First-principles data

PBEsol+U gives VN (#225) a density of states within about 0.4 eV of the Fermi level of 0.789 states/eV per atom.
PBE gives cubic Laves phase TiCo2 a density of states within about 0.4 eV of the Fermi level of 1.384 states/eV per atom.
PBE gives a neutral carbon-site vacancy (V_C) (next to 6 Ta) in Ta3NbC4 (#123) (supercell of 32 atoms) a density of states within about 0.4 eV of the Fermi level of 0.346 states/eV per atom.
r²SCAN gives a tantalum-for-zirconium substitution (Ta_Zr) in ZrTi2N3 (#164) (1 of 4 replaced) a density of states within about 0.4 eV of the Fermi level of 0.382 states/eV per atom.
r²SCAN predicts that Cu substituting for Mg (site 3 of 3) in LiMg7 (P-6m2) (under +0.5% of biaxial strain in the (0001) plane, 1 in 21) has a density of states within about 0.4 eV of the Fermi level of 0.337 states/eV per atom.
LDA predicts that a tin-for-aluminum substitution (Sn_Al) (next to 8 Al and 4 Cu) in Cu2Al5 (#2) (1 of 25 replaced) has a density of states within about 0.4 eV of the Fermi level of 0.328 states/eV per atom.
LAK predicts that a neutral magnesium-site vacancy (V_Mg) in Mg2Sc (#194) (supercell of 24 atoms) has a density of states within about 0.4 eV of the Fermi level of 0.939 states/eV per atom.
PBE+D3(BJ) predicts that Sb substituting for Te in NbWSe2Te2 (P-6m2) (25% Sb) has a density of states within about 0.4 eV of the Fermi level of 0.400 states/eV per atom.
PBE predicts that F substituting for O (next to 1 Si) in MoSiO4 (Cmmm) (25% F) has a density of states within about 0.4 eV of the Fermi level of 0.389 states/eV per atom.
PBE predicts that a chlorine-for-nitrogen substitution (Cl_N) (site 1 of 3) in Hf3Zr2N5 (#166) (doped with 20% chlorine) has a density of states within about 0.4 eV of the Fermi level of 0.392 states/eV per atom.
LDA gives a neutral silicon-on-tungsten antisite defect (Si_W) in WTi3Si4 (#25) (supercell of 32 atoms) a density of states within about 0.4 eV of the Fermi level of 0.552 states/eV per atom.
LDA predicts that a neutral niobium-on-tantalum antisite defect (Nb_Ta) in TaNbAl6 (#65) (supercell of 32 atoms) has a density of states within about 0.4 eV of the Fermi level of 0.161 states/eV per atom.